DFT results

Formula & Symmetry & System & Theory & Remark & ⁹¹Zr Fermi contact term A_iso [MHz] \\
\hline
baddeleyite (ZrO₂) & - & pair made of Nb substituting for Zr and Y substituting for Zr, charge +1, spin 1/2, about C1 symmetry, nucleus: Zr with 7 O at 2.07 to 2.19 Å, 2.19 Å from the atom with the most spin & DD-PBE0 on HSE06 geometries & the isotropic part is numerically unsure by about 3 MHz; the isotropic part lacks core polarization & 9.87 \\
hafnium zirconium oxide (HfZrO₄) & Pc, #7 & pair made of La substituting for Hf and Ta substituting for Hf, polar orthorhombic phase, Hf and Zr in alternate (001) planes, charge +1, spin 1/2, about C1 symmetry, nucleus: Zr with 7 O at 2.01 to 2.33 Å, 2.1 Å from the atom with the most spin & HSE06 & a lower, rearranged state exists; the isotropic part is numerically unsure by about 3 MHz; the isotropic part lacks core polarization & 15.0 \\